DFT results

Crystal, Symmetry, Theory, Volume per atom [Å^3/atom]
fergusonite praseodymium niobate, -, DFT-r2SCAN, 14
C4NTi3W2, P6_3mc, DFT-r2SCAN, 10
Li17Zn15N16, Cmm2, DFT-r2SCAN, 10
TiNbN2, P4/mmm, DFT-r2SCAN, 10
AuO3RbTi, Imma, DFT-HSE06, 25
PbSn9O20, P2/c, r2SCAN+rVV10, 12
CuLiO2, P2_1/m, r2SCAN+U+rVV10, 9
KCr3Ir2S8, C2/m, DFT-r2SCAN, 19